Simulation summary

SevenNet-l3i5 (machine-learned potential) gives a neutral Te monovacancy (site 1 of 2) in rhombohedral Sc8 Se1 Si3 Te4 (R-3m, no. 166) (vs. pure elements, 32 atoms/cell) an energy of formation of 3.1 eV.

SevenNet-0 (machine-learned potential) predicts that a neutral Cr-on-Ga antisite defect in tetragonal CrGaAl$_2$ intermetallic (I4/mmm, no. 139) (vs. pure elements, 32 atoms/cell) has an energy of formation of 0.1 eV.

SevenNet-l3i5 (machine-learned potential) predicts that a neutral Al-on-Co antisite defect in tetragonal ordered TiMnCoGa$_{0.5}$Al$_{0.5}$ (P-4m2, no. 115) (vs. pure elements, 32 atoms/cell) has an energy of formation of 0.6 eV.

r²SCAN+D3(BJ) predicts that a neutral In vacancy in AuAgIn (I4mm) (27-atom cell, from the pure elements) has an energy of formation of 0.8 eV.

HSE06 predicts that a neutral N monovacancy in hexagonal Ge1 In1 N2 Zr4 (P-6m2, no. 187) (vs. pure elements, 32 atoms/cell) (remark: doubtful: it includes the strain energy of another functional's geometry) has an energy of formation of 4.2 eV.

PET-OMat-S (machine-learned potential) predicts that a neutral Pt-on-Bi antisite (next to 1 Bi and 3 Pd) in PtPd3Bi8 (R-3) (24-atom cell, from the pure elements) has an energy of formation of 1.0 eV.

PBEsol gives a neutral Zn-on-Al antisite in Zn3Al (I4/mmm) (32-atom cell, Zn-rich) an energy of formation of 0.1 eV.

PBEsol predicts that a neutral Pd monovacancy in tetragonal FePt$_6$Pd intermetallic (P4/mmm, no. 123) (vs. pure elements, 32 atoms/cell) has an energy of formation of 1.2 eV.

optPBE-vdW predicts that neutral O at an interstitial site in stannite-type Cu$_2$MnGeSe$_4$ (vs. pure elements, 32 atoms/cell) (remark: doubtful: it includes the strain energy of another functional's geometry) has an energy of formation of -0.2 eV.

PET-OMAD-S (machine-learned potential) gives a neutral S-on-Te antisite defect (site 1 of 2) in monoclinic As1 S1 Sn4 Te2 (P2/m, no. 10) (vs. pure elements, 32 atoms/cell) an energy of formation of -0.2 eV.

r2SCAN gives a neutral Hf monovacancy (site 3 of 3) in trigonal ordered Hf$_{0.75}$Zr$_{0.25}$Sb$_{0.5}$As$_{0.5}$ (P3m1, no. 156) (vs. pure elements, 32 atoms/cell) an energy of formation of 2.1 eV.

PET-MAD-S 1.6 (machine-learned potential) gives a neutral Mg monovacancy in orthorhombic MgZr$_3$ intermetallic (Pmmn, no. 59) (Mg-rich limit, 32-atom supercell) an energy of formation of 1.9 eV.

BEEF-vdW gives a neutral O interstitial in Mg3Zn4O7 (C2) (28-atom cell, from the pure elements) (remark: doubtful: it includes the strain energy of another functional's geometry) an energy of formation of 2.0 eV.

SevenNet-0 (machine-learned potential) gives a neutral In-on-As antisite (site 3 of 3) in InGa5As3Sb3 (Pm) (24-atom cell, from the pure elements) an energy of formation of 1.2 eV.

AM05 predicts that a neutral H interstitial in MoCr4Pt (F-43m) (24-atom cell, from the pure elements) (remark: doubtful: it includes the strain energy of another functional's geometry) has an energy of formation of 0.3 eV.

MACE-MPA-0 (machine-learned potential) gives neutral H at an interstitial site in rhombohedral Sc$_4$IrNi$_2$ intermetallic (R-3m, no. 166) (vs. pure elements, 28 atoms/cell) an energy of formation of -0.7 eV.